Simulation summary

Compound	Case	Functional	Remark	Wave number (harmonic) [1/cm]
OH-terminated α-cristobalite SiO2(101) with 4.9 single Si-OH groups per nm²	band of the bend of OH bonded to Si (mixed with the Si-O stretch of OH bonded to Si; motion of the slab's own bonds; the higher in wavenumber of 2 such; one mode per cell) at the reacting site before the step Ga-O-H* + HfCl4 → Ga-O-HfCl3* + HCl (earlier: GaMe3 binds at O-H and loses Me as CH4, then H2O replaces the grafted group's Me with OH, releasing CH4 (twice)), A_cell = 1.6 nm²	rev-vdW-DF2	such values missed their lab check in r2SCAN+rVV10	895